O vacancy decorated with 2 H atoms in the interfacial region of HfO2 on Ge(001), in amorphous HfO2, 0.4 Å from interface 1, where the upper (001) face of Ge meets HfO2 by DFT (r2SCAN) (remark: one site in one model; includes a wider rearrangement of the stack; not checked against measurements) -> binding energy (positive if bound) relative to 2 separate atoms of interstitial H 1.4 Å into the amorphous HfO2 (Fermi level at the CBM of Ge) -0.22 eV